Zr<sub>3</sub>Ga<sub>5</sub> (space group Cmcm); r²SCAN; calculated band gap 0.0 eV
Mn6GeSi (space group P4/mmm); r²SCAN; theoretical density 7.19 g/cc; signed distance to the hull of all other phases (positive above) 0 meV per atom; cohesive energy 3.71 eV atom⁻¹; N(E<sub>F</sub>) 0.43 per eV per atom